| compound | space group | method | directionally averaged hole effective mass (harmonic mean) [m₀] |
|---|---|---|---|
| Al3N2As | #36 | TM | 0.913 |